Calculated properties

Si(100)-(2×1):H surface (initially one H per dimer atom) with HF added at a coverage of 0.8 nm⁻², recoil ejection of F from the surface, one trajectory with 7.33 eV imparted along the outward normal to the topmost atom, F, held to the surface by 1 F-Si bond, 1.18 nm² surface cell at 0 K by r2SCAN molecular dynamics => surface-normal KE of F (t = 6.47 fs) 5.89 eV, surface-normal KE of F (t = 13.98 fs) 4.03 eV, surface-normal KE of F (t = 22.8 fs) 2.64 eV, surface-normal KE of F (t = 33.3 fs) 1.77 eV, surface-normal KE of F (t = 45.3 fs) 1.31 eV, surface-normal KE of F (t = 60.3 fs) 1.07 eV